DFT results

PBEsol predicts that a Ni substitutional on Cu in Cu2ZnSiSe4 (space group Pmn21) (1 out of 8) has a ΔE_sub of 0.63 eV.
HSE06 gives a (100) slab of MoRu2Ni (space group Imm2) (thickness t = 8.1 Å) a calculated band-gap energy of 0.00 eV.